Computed values

PtPb2 (I4/mmm) was studied in PBEsol, where its calculated band gap equals 0.0 eV.